Q: What does RPBE + harmonic transition-state theory on rescaled r²SCAN geometries and vibrations give for interstitial F (F(i)) diffusion in divanadium nitride (V2N) (P-31m, #162) (direction of minimum diffusion coefficient: [001]) (remark: not checked against measurements; reaching this path from the most stable site may cost more)?
A: The log10 of the diffusion coefficient in m²/s at 100 °C is -31.4, the log10 of the diffusion coefficient in m²/s at 400 °C is -20.2, the log10 of the diffusion coefficient in m²/s at 800 °C is -15.0, the activation energy for diffusion from the Arrhenius slope at 400 °C is 1.86 eV and the log₁₀ of the diffusivity prefactor in m²/s at 400 °C is -6.3.

Q: What does HSE06 give for a complex of S on the N site and O on the N site in 2H-aluminium nitride (charge +1, spin 1/2, about C1 symmetry, nucleus: Al with 3 N at 1.88 to 1.91 Å and 1 O at 2.04 Å, 2.69 Å from the atom with the most spin) (remark: this charge is never the stable one)?
A: The ²⁷Al CQ is 12.0 MHz, the EFG asymmetry (Vxx − Vyy)/Vzz is 0.15, the ∫(ρ↑ − ρ↓) dV over the atom's Voronoi cell is 0.171 electrons, the spin-up minus spin-down s occupation in the atom's PAW sphere is 0.013 electrons, the integrated p spin density inside the atomic PAW sphere is 0.034 electrons and the d-orbital spin population in the atom's PAW sphere is 0.016 electrons.